Calculated properties

Q: What does HSE06 on r2SCAN geometries give for a Ga atom (bonded to 4 O; 2.39 Å from the defect) at interstitial H (charge -1; as a hydroxyl; nearest metals Ga at 2.4 Å, In at 2.4 Å, Ga at 2.6 Å, Ga at 2.7 Å and Ga at 3.3 Å) in amorphous In-Ga-Zn oxide (In:Ga:Zn = 1:4:1) (remark: such values missed their lab check; a learned potential made the glass; metals trap two of the electrons, and in HSE06 such forms are almost never as stable as charge +1; includes a lasting rearrangement of the glass)?
A: The quadrupole interaction constant C_Q of the ⁷¹Ga nucleus is -16.5 MHz.

Q: What does r2SCAN + Landauer transport give for the hcp Ru(0001) / 7 atomic planes of N-terminated rock-salt TiN(111) / fcc Rh(111) junction (listed from the bottom up, matched at 9:7:9 surface cells, strained by up to 1.4%, each crystal's close-packed rows turned from the last one's by 19° then 19°) (remark: this method missed its lab check on sharp joins of pure metals; an idealized interface; it has moments that may be an artifact)?
A: The Sharvin-corrected specific resistance is 2.11 fΩ m², the mean probability of electron backscattering into the lower Ru for incidence from that side is 77.9 %, the mean reflection coefficient for electrons arriving from the top Rh layer is 82.7 % and the area-normalised Landauer conductance, G/A is 0.3799 ×10¹⁵ S/m².

Task: estimate the r2SCAN ΔSCF on r2SCAN+rVV10 geometries result for a Si atom (in C3H9Si; bonded to 3 C, and to O of the surface) of the adsorbed product of the step O-H* + SiMe3(NMe2) → O-SiMe3* + HNMe2 on hydroxylated m-HfO2(001) at a bridging OH coverage of 7.6 nm⁻² (surface coverage 0.95 nm⁻²) (remark: its lab check passed, but had no case like this; the product may have lower forms).
Answer: E_B(Si 2p3/2) (adsorbate-free surface E_vac = 0, calibrated to one experimental line) 105.59 eV

Q: What does r²SCAN give for Na_Ga in ZnInGaO4 (space group R3m, #160) (ordered model, q = -2)?
A: The off-center displacement of Na is 0.08 Å.

Q: What does r²SCAN give for an O atom (bonded to 1 In, 1 Ga and 2 Zn at 1.88 to 2.34 Å) in amorphous indium gallium zinc oxide with an atomic ratio of In:Ga:Zn = 4:2:3 (non-defective cell, melt-quench realization 3) (remark: such values missed their lab check; a learned potential made the glass)?
A: The ¹⁷O quadrupole coupling C_Q (eQV_zz/h) is -1.30 MHz and the η_Q is 0.80.

Q: What does HSE06 give for an Al atom (bonded to 4 O at 1.76 to 1.85 Å; 4.3 Å into the amorphous Al2O3 from the interface) in a stack of amorphous Al2O3 on cubic bixbyite In2O3(001) (remark: one small model of the interface)?
A: The q_Al (IAO, ground state) is 1.36 e.

Q: What does r2SCAN+rVV10 on rev-vdW-DF2 geometries give for an ordered monolayer of the carboxylic acid C7H6O2 (R-COOH → RCOO* + ½ H2, R = phenyl) on clean Ru(0001) single-crystal surface (molecular coverage 4.54 nm⁻², 2 per periodic cell) (remark: this kind of calculation missed its lab check; such changes were mostly too negative)?
A: The change in work function after coating (Δφ) is -1.84 eV.

Task: estimate the a collision-limit estimate on CCSD(T)//PBE0-D3(BJ) result for the gas-phase reaction GaMe2(StBu) → GaMe2 + StBu (remark: not checked against measurements).
Answer: log10 of an upper bound on the high-pressure rate constant in s⁻¹ at 200 °C -20.1, log10 of an upper bound on the high-pressure rate constant in s⁻¹ at 300 °C -13.2 and log10 of an upper bound on the high-pressure rate constant in s⁻¹ at 400 °C -8.4

Q: What does r²SCAN give for oxygen-deficient antipolar Pbca HfO2 with cation fractions of 6.25% La and 6.25% Al compensated by vacancies at 3.12% of the oxygen positions (unstressed, disorder represented by a single Hf28La2Al2O62 quasirandom cell) (remark: not checked against measurements)?
A: The short lattice constant of the pseudocubic cell is 5.040 Å, the intermediate-length cell edge in the pseudocubic setting is 5.111 Å and the longest pseudocubic lattice parameter is 5.201 Å.

Task: estimate the rev-vdW-DF2//r2SCAN+rVV10 result for the reaction Mn(hfac)2* → Mn vacancy + Mn(hfac)2(g) at a top Mn atom (originally bonded to 5 Cl) on (10-14) MnCl2 surface (1.58 nm² supercell) (remark: not checked against measurements).
Answer: etch product desorption energy 1.55 eV

Q: What does rev-vdW-DF2 give for the reaction hfac* → CHC(CF3)O* + CF3CO* on Rh(111) (hfac: hexafluoroacetylacetonate)?
A: The C···C distance in the TS, breaking bond is 1.93 Å, the modulus of the imaginary harmonic frequency of the transition structure on a rigid slab is 367 cm^-1, the net QTAIM charge on the adsorbate in the transition state is -1.00 e and the ΔE_ZPE‡ for the forward reaction is -0.07 eV.

Q: What does r2SCAN ΔSCF on HSE06 geometries give for an Al atom (bonded to 4 O at 1.69 to 1.79 Å; 4.5 Å into the amorphous Al2O3 from the interface at the Ga face (0001) of Al0.25Ga0.75N) in a stack of Al2O3 on Al0.25Ga0.75N(0001) (remark: atoms' shifts narrowly missed their lab check; one small model of the interface; the glass has partly ordered; the frozen core made Al's shifts 12% off in test molecules; includes this model's interface dipole)?
A: The Al 2p CLS vs. mean BE inside Al0.25Ga0.75N is 0.62 eV.

Task: estimate the r2SCAN+rVV10 result for dysprosium-doped wurtzite AlN (4.17% of cation sites) (unstressed, disorder represented by a single Al46Dy2N48 quasirandom cell).
Answer: longitudinal sound velocity v_33^D 10.30 km s⁻¹

Task: estimate the r2SCAN-D4//ωB97X-D3(BJ) result for the gas-phase ion-pair formation e⁻ + n-C3F7 → C2F4⁺ + CF3⁻ + e⁻ (parent molecule: heptafluoropropyl radical) (remark: not checked against measurements).
Answer: 0 K thermochemical limit for the reaction 9.83 eV

Q: What does PBEsol (partly with r2SCAN force constants) + T-matrix and Boltzmann transport give for C on Al's site in zinc-blende AlAs (space group F-43m) (charge -1, no free-carrier scattering, 1e20 defects/cm³) (remark: the same calculation in r2SCAN missed its lab check on dopants that give free carriers; the defect's scattering is probably a little low; from a small supercell, whose images affect the defect strongly)?
A: The lattice thermal conductivity κ_L at room temperature including only the force-constant perturbation of the defect is 38.6 W/(m·K).

Q: What does r2SCAN+rVV10//rev-vdW-DF2 give for the TiSi2(113) surface (space group Fddd, #70) (outer planes as cut: Ti/Ti/Si/Si at depths of 0.0/0.6/0.8/1.4 Å, axes: 4.8 × 8.3 × 8.5 Å) (remark: not checked against measurements)?
A: The work function Φ is 3.21 eV.
In experiments on TiSi2 (Fddd), the work function is 3.95 eV.

Task: estimate the RPBE result for Sc on Zr's site in rock-salt ZrN (space group Fm-3m) (remark: not checked against measurements).
Answer: relaxation volume ΔV_rel -1.3 Å³, biaxial strain coefficient of the formation energy, (001) plane, tensile strain positive 29 meV/% and ∂E_form/∂ε for [100] uniaxial loading with free lateral relaxation, tensile strain positive 12 meV/%

Q: What does r2SCAN+rVV10//rev-vdW-DF2 give for the reaction C2H5* + O* → CH3CH* + OH* on Mo(111) (remark: not checked against measurements)?
A: The ΔE of reaction with adsorbates at infinite separation is 0.66 eV.

Q: What does r2SCAN+rVV10 give for the reaction Si2H6(g) → SiH3* + SiH3* (dissociative adsorption) at the two atoms of the upper terrace's last dimer (bare Si and bare Si) on stepped Si(001)-(2×1) with rebonded SB steps, H-terminated except at the reaction site (4.73 nm² supercell)?
A: The ZPE correction to the activation barrier, relative to the adsorbed state is -0.05 eV, the zero-point energy correction to the transition-state energy relative to the separated reactants is -0.03 eV, the ZPE contribution to the adsorption energy of the precursor state before reaction is 0.02 eV and the ΔE_ZPE of the product state, referenced to the separated reactants is 0.04 eV.

Q: What does HSE06 give for interstitial H near the interface of nitrided SiO2 on the polar faces of 4H-SiC (1.0 Å into the 4H-SiC from interface 1, the Si face, (0001), of 4H-SiC against nitrided SiO2, bonded to 1 C + 1 Si at charge +1, bonded to 2 Si at charge -1) (remark: one site in one model; a metastable level; its depth differs with its charge; this method missed its lab check; includes rebonding)?
A: The Franck–Condon level for -1 → 0 above the valence band top of 4H-SiC is 0.52 eV, the structural relaxation energy after vertical charging, q = -1 to q = 0 is 1.18 eV and the mass-weighted structural difference between the equilibrium geometries in charge states 0 and -1 is 5.2 amu^½ Å.

Task: estimate the r²SCAN result for an O atom (bonded to 1 In and 3 Zn; 3.68 Å from the defect) at interstitial H (charge +1; as a hydroxyl; nearest metals In at 2.3 Å, Zn at 2.5 Å, In at 2.6 Å, In at 2.6 Å and In at 2.9 Å) in amorphous In-Zn-O with In:Zn = 1:1 (remark: such values missed their lab check; a learned potential made the glass).
Answer: ¹⁷O quadrupole coupling C_Q (eQV_zz/h) 1.51 MHz and η_Q 0.66

Q: What does transition-state theory on r2SCAN+rVV10 give for H2O adsorbed on a full inhibitor layer of butanethiol (bound by BuSH + OH* → C4H9S* + H2O; 3.0 per nm²) on hydroxylated monoclinic ZrO2(-111) with 4.5 bridging OH nm⁻² (surface cell area 1.33 nm²) (remark: this method missed its lab check on layers' densities and losses)?
A: The activation energy for molecular desorption from the Arrhenius equation at 250 °C is 0.83 eV, the log10 of the pre-exponential factor for molecular desorption in s⁻¹ at 250 °C is 16.3, the log10(k_des/s⁻¹) for molecular desorption at 150 °C is 6.4, the log10(k_des/s⁻¹) for molecular desorption at 250 °C is 8.3, the log10(k_des/s⁻¹) for molecular desorption at 350 °C is 9.6 and the log10(k_des/s⁻¹) for molecular desorption at 450 °C is 10.5.

Task: estimate the ωB97M(2)//PBE0-D3(BJ) result for the gas-phase reaction PH2(NMe2) → PH + HNMe2 (remark: not checked against measurements).
Answer: ΔrH(298 K) 212.7 kJ mol⁻¹

Q: What does rev-vdW-DF2 give for CH3CHCH2 on Al/Co-terminated CoAl(110)?
A: The shortest C–Co bond length between adsorbate and surface is 2.04 Å, the shortest C–Al bond length between adsorbate and surface is 2.31 Å, the shortest H–Co bond length between adsorbate and surface is 1.74 Å, the longest C-H bond length in the adsorbate is 1.17 Å and the max. C-C bond length (adsorbate) is 1.51 Å.

Q: What does r2SCAN+rVV10 on rescaled r2SCAN geometries give for the V_Sc–O complex in Al3Sc (space group Pm-3m, #221) (O coordinated by 3 Al, vacancy formation energy included, O referenced to O2 gas and removed Sc to elemental Sc) (remark: not checked against measurements)?
A: The solution energy E_sol excluding zero-point energy is -0.83 eV and the ZPE-corrected solution energy (ZPE from r2SCAN) is -0.80 eV.

Q: What does r2SCAN+rVV10 on rescaled PBEsol geometries give for the Ru impurity on the (100) surface of Cu (space group Fm-3m, #225) (stepped (9 -1 1) surface without reconstruction, 11.4 Å terraces, steps parallel to [011], one step-edge Cu replaced by Ru every 7.6 Å along the step) (remark: relaxed with another moment than this method's)?
A: The local magnetic moment on Ru is 1.6 μ_B.

Task: estimate the optB88-vdW//r2SCAN+rVV10 result for the reaction O-H* + MoO2Cl2 → O-MoO2Cl* + HCl at a full inhibitor layer of acetic acid (bound by AcOH + OH* → C2H3O2* + H2O; 3.4 per nm²), less one molecule per cell, on amorphous SiO2 with 4.1 OH per nm² (1.45 nm² cell) (remark: not checked against measurements; one patch of a glass that a learned potential made; the separated products may be too high; the slab has a lower form).
Answer: overall reaction energy, separated reactants to separated products -0.05 eV

Task: estimate the r2SCAN+rVV10 result for initially clean RuAl(110) after adsorption of 12.0 I atoms per nm² (1.00 nm² supercell) (remark: a rebuilt layer, which a real surface needn't reach; from a provisional projection; r2SCAN+rVV10's magnetism here may be an artefact).
Answer: ⟨ICOHP⟩ of intact Al–Ru back bonds, before modification, surface Al sites taking up 1 added I -1.87 eV and mean ICOHP of remaining aluminum–ruthenium back bonds after the modification at surface Al attached to 1 added I -1.92 eV

Task: estimate the HISS + transition-state theory with a kT/h prefactor result for a regular Al-O bond near the interface of Al2O3 on As-terminated In0.5Ga0.5As(001) (1.0 Å into the amorphous Al2O3 from interface 1, the upper As-terminated (001) face of In0.5Ga0.5As against Al2O3, total charge 0, reaction: Al-O + HF → Al-F + H-O) (remark: one path at one site in one model; the bonds that change differ from those named; not checked against measurements).
Answer: log10 of the ZPE-corrected forward rate constant in s⁻¹ at 125 °C -0.9, log10 of the ZPE-corrected forward rate constant in s⁻¹ at 400 °C 5.0, decadic logarithm of the ZPVE-corrected rate constant of the reverse reaction in s⁻¹ at 125 °C 3.5 and decadic logarithm of the ZPVE-corrected rate constant of the reverse reaction in s⁻¹ at 400 °C 7.6

Q: What does BEEF-vdW on rev-vdW-DF2 geometries give for an ordered monolayer of the thiol C12H10S (R-SH → RS* + ½ H2, R = biphenyl-4-yl) on clean Au(111) single-crystal surface (remark: not checked against measurements; without the metal adatoms that real thiolates bind; without the herringbone reconstruction; a small difference, which magnifies errors)?
A: The ΔE per added molecule (3.43 → 3.92 molecules/nm², ΔE < 0 favorable) is 0.4 eV and the ΔE per added molecule (3.92 → 4.58 molecules/nm², ΔE < 0 favorable) is 0.6 eV.

Q: What does rev-vdW-DF2 give for the In_Pd defect 2.3 Å below the Pd(111) surface (remark: this method missed its lab check on pure metals)?
A: The In-on-Pd defect formation energy E_f (chemical potentials: gas-phase InH3 − 3/2 H2 for In, elemental solid for Pd) is -4.19 eV and the segregation energy ΔE_seg referenced to a like site 4.5 Å beneath the surface (negative values favour this site) is -0.16 eV.

Q: What does RPA@PBEsol//r2SCAN+rVV10 give for the reaction O(surface) + 2 HCl(g) → 2 Cl(surface) + H2O(g) on previously bare (111) facet of bixbyite-phase In2O3 on which O atoms at an areal density of 3.4 nm⁻² have each been replaced with 2 Cl (1.78 nm² supercell) (remark: not checked against measurements; a rebuilt layer, which a real surface needn't reach)?
A: The mean reaction energy between zero coverage and this coverage is -2.05 eV.